Calculated properties

monoclinic O2Zr (P2_1/c, monoclinic), nearest-neighbor Ga_Zr–F_i pair by DFT-HSE06 (remark: Ga_Zr–F_i(+1) can rearrange into a lower defect; a lower state of Ga_Zr–F_i(+1) may be missing; the host may rearrange around Ga_Zr(+2); F_i(+1) can rearrange into a lower defect; F_i can rearrange into a lower defect) => binding energy (positive if they attract) (Fermi level at the host's own trapped hole's level) 1.90 eV
Ag4Sc3(101) surface (I4/mmm, tetragonal), outermost layer half a layer of Sc, subsurface Ag and Sc by DFT-r2SCAN => tensile surface stress averaged over directions 1.2 N/m
SrCa4P8 (C2/m), Sr vacancy, in the growth that favours it most by r2SCAN with HSE06 band edges => formation energy with Fermi level at valence band top (charge -2) 4.01 eV
RhSF (P3m1), Br on S's site by DFT-HSE06 => transition level above valence band (+1/0) 1.28 eV, transition level below conduction band (+1/0) 0.76 eV, transition level above valence band (0/-1) 1.91 eV, transition level below conduction band (0/-1) 0.14 eV
Hf3O8Ti (I-42m, tetragonal), neutral Vac_O, 8i site at (0.22, 0.22, 0.41), O-rich conditions by DFT-r2SCAN => unrelaxed formation energy 6.32 eV, change of net moment 0.0 μB
brannerite-type O6V2Zn, Va_V, growth conditions most conducive to defect formation by r2SCAN with HSE06 band edges (remark: further charges may be stable) => formation energy with Fermi level in mid gap 5.19 eV
half-Heusler PdSbSc(110) surface, outermost layer PdSbSc, subsurface PdSbSc, from the bulk band edges by DFT-HSE06 => ionization energy 3.9 eV
As3PSi2Zn2 (C2, monoclinic), Co_Zn by r2SCAN with HSE06 band edges => transition level above valence band (0/-1) 1.17 eV, transition level below conduction band (0/-1) 0.62 eV
CuGaOS (P21/c), Ga on Cu's site by r2SCAN with HSE06 band edges (remark: further charges may be stable) => emission width at 300 K (hole capture at charge +1) 0.38 eV
AgGaS4Si (I-4, tetragonal), Sn_Ga by r2SCAN with HSE06 band edges => emission width at 300 K (hole capture at charge 0) 0.44 eV
CrLa2N4(001) surface (Pnma, orthorhombic), outermost layer La, subsurface 2 N, from the bulk band edges by DFT-HSE06 => ionization energy 3.5 eV
wurtzite ZnO (P63mc), O vacancy by DD-RSH-CAM (remark: further charges may be stable) => transition level above valence band (+2/0) 2.64 eV, transition level below conduction band (+2/0) 1.28 eV
Al3Fe2Si3(010) surface (P2_1/c, monoclinic), outermost layer Al, subsurface Fe4Al4Si6 by DFT-r2SCAN => outer atoms move out from slab middle (Al) -0.38 Å
Be4Te3Se (P-4m2), V on Be's site, site 2g at 0 0.5 0.61 by r2SCAN with HSE06 band edges => unpaired electrons (charge +1) 2, unpaired electrons (charge 0) 3, unpaired electrons (charge -1) 4
GeO8Sn3 (Immm, orthorhombic), Al_Ge by DD-RSH-CAM (remark: further charges may be stable) => emission width at 300 K (electron capture at charge 0) 0.75 eV
GePdS3 (C2/m, monoclinic), Al_Ge by r2SCAN+rVV10 with HSE06 band edges => transition level above valence band (0/-1) 0.14 eV, transition level below conduction band (0/-1) 2.08 eV
Ba3CaPdO6 (R-3c), (10-11) surface, ending in O over BaCa, from the bulk band edges by DFT-r2SCAN => ionization energy 3.6 eV
monazite-type LaAsO4 (P21/c), (010) surface, ending in half a plane of O over O by DFT-r2SCAN => surface energy 0.6 J/m2
6H-SZn, S_Zn, at (0, 0, 0), Wyckoff 2a by r2SCAN with HSE06 band edges => transition level above valence band (-1/-2) 2.17 eV, transition level below conduction band (-1/-2) 1.23 eV
chalcopyrite AgGaSe2 (I-42d, tetragonal), Ag_Ga, growth conditions most conducive to defect formation by r2SCAN+rVV10 with HSE06 band edges (remark: further charges may be stable) => formation energy with Fermi level in mid gap 0.91 eV
Nb4AlC3 (P63/mmc), (10-10) surface, ending in Nb2AlC2 over Nb4C2 by DFT-r2SCAN => tensile surface stress averaged over directions 1.1 N/m
alpha-SSn (Pnma, orthorhombic), O_S, growth conditions most conducive to defect formation by r2SCAN+rVV10 with HSE06 band edges => formation energy with Fermi level in mid gap 0.73 eV
Gd2IrO6(120) surface (P2_12_12_1, orthorhombic), outermost layer half a layer of O, subsurface half a layer of O, O, IrO, O, Gd2IrO7 and Gd by DFT-r2SCAN => outer atoms move out from slab middle (O) 0.01 Å
UO2(SeO3) (P21/m), (10-1) surface, ending in Se (out of O2Se) over 2 O, 2 O (out of O2Se) and O by r2SCAN+rVV10 => calculated gap at face 2.40 eV
SrRuO3 (I4/mcm), dilute F solute on O's site by DFT-r2SCAN (remark: with a chemical potential of -1.92 eV for the replaced atom) => heat of solution from its element -2.68 eV
O9V2Zn4 (P2_1, monoclinic), H_i by r2SCAN with HSE06 band edges => zero phonon line (hole capture at charge 0) 3.01 eV, relaxation energy (hole capture at charge 0) 0.70 eV, mean phonon energy (hole capture at charge 0) 85 meV, lower bound on the Huang Rhys factor (hole capture at charge 0) 8.2, classical barrier to nonradiative capture (hole capture at charge 0) 1.91 eV, emission peak if radiative (hole capture at charge 0) 2.31 eV
F12P2Sr (P-4m2, tetragonal) by DFT-HSE06 => calculated layer band gap 10.41 eV
NixCu1−xWO4 (x = 0.125) (P2/c, monoclinic), randomly mixed alloy by r2SCAN+U (remark: The cell didn't keep the structure that is given, since it was strained by 6%, so its values are those of a distorted form) => volume 11 Å³/atom
Ge2MnRuY(101) surface (I-4m2, tetragonal), outermost layer half a layer of Y, subsurface Mn by DFT-r2SCAN => work function 3.5 eV
Sc3GaO6 (R-3), Sc vacancy, in the growth that favours it most by r2SCAN with HSE06 band edges => formation energy with Fermi level in mid gap 1.77 eV
Ge2Sb2TaTi(100) surface (P4mm, tetragonal), outermost layer half a layer of TiGeSb, subsurface TaGeSb by DFT-r2SCAN => surface energy 1.5 J/m2
γ-N4Sn3, O_N by r2SCAN with HSE06 band edges (remark: Its formation energy is below zero at every Fermi level, so either the crystal takes up this defect in bulk, or a competing phase that would limit it isn't listed) => transition level below conduction band (+1/0) 0.01 eV